Q: What does r2SCAN meta-GGA give for Fe3NiB2 in Fmm2?
A: The density ρ is 7.62 g/cc, the cohesion energy is 5.41 eV/atom and the total density of states (TDOS) at EF is 0.365 per eV per atom.

Q: What does r2SCAN meta-GGA give for Fe₅MnBi₃BaK₂O₁₅ in P1̄?
A: The density ρ is 5.77 g/cc, the E_hull (compound itself excluded from the hull) is 26 meV atom⁻¹ and the cohesion energy is 4.70 eV/atom.

Q: What does r2SCAN meta-GGA give for Si₄C₄HCl in P3m1?
A: The density ρ is 2.86 g/cc, the E_hull (compound itself excluded from the hull) is 52 meV atom⁻¹ and the cohesion energy is 5.67 eV/atom.

Task: estimate the r²SCAN+rVV10 result for alpha-manganese telluride in P6₃/mmc.
Answer: density ρ 6.31 g/cc, E_hull (compound itself excluded from the hull) 12 meV atom⁻¹ and cohesion energy 3.54 eV/atom
Experimentally, it has a density of 6 g/cm³ (hexagonal, 298 K) and a cohesive energy of 585 kJ/mol (heats of formation).